Calculated properties

r²SCAN run on La3Mg3HfTaO12 in Fddd, No. 70 finished: formation energy = -3.47 eV atom⁻¹
r²SCAN run on NaGe2N3 in Cmc2_1, No. 36 finished: formation energy = -0.34 eV atom⁻¹
r²SCAN run on ScAu2Ga in P63/mmc finished: formation energy = -0.66 eV atom⁻¹
r²SCAN run on SnNbO3F in Pna2_1, No. 33 finished: formation energy = -2.54 eV atom⁻¹
r²SCAN run on RbBa4Nb13O22 in I4mm, No. 107 finished: formation energy = -2.69 eV atom⁻¹
r²SCAN run on Ta3Se2 in I4/mmm finished: formation energy = -0.58 eV atom⁻¹
r²SCAN+rVV10 run on BiSbO3(SeO4) in R-3 finished: formation energy = -1.17 eV atom⁻¹
r²SCAN run on Ba2ThO4 in Pbam, No. 55 finished: formation energy = -3.40 eV atom⁻¹
r²SCAN run on Sr5Pt2Zn5 in C2/m, No. 12 finished: formation energy = -0.47 eV atom⁻¹
HSE run on Zn4InAl5S12 in P1 finished: formation energy = -1.07 eV atom⁻¹
r²SCAN+rVV10 run on KSc2AsS2 in P-3m1, No. 164 finished: formation energy = -1.90 eV atom⁻¹
r²SCAN run on K11Zr24N36 in P-31m, No. 162 finished: formation energy = -1.54 eV atom⁻¹